Computed values

- NiAs-type niobium monosulfide: HSE06 (remark: doubtful: it includes the strain energy of another functional's geometry) formation energy -1.07 eV/atom
- Ca2IrZn6 [P-3m1]: MACE-MPA-0 (machine-learned potential) formation energy -0.30 eV/atom
- NbTa3Hf4N4 [I4mm]: MACE-MPA-0 (machine-learned potential) formation energy -1.17 eV/atom
- NiIrO4 [P2/c]: LDA (remark: doubtful: it includes the strain energy of another functional's geometry) formation energy -1.14 eV/atom
- H3InNF3 [Aem2]: PBEsol formation energy -1.55 eV/atom
- AlAgCo2 [P-6m2]: PBEsol formation energy 0.10 eV/atom
- SnSi6C [Cm]: TPSS (remark: doubtful: it includes the strain energy of another functional's geometry) formation energy 0.19 eV/atom
- In3IrCa3Ge2 [P-62m]: PBEsol formation energy -0.56 eV/atom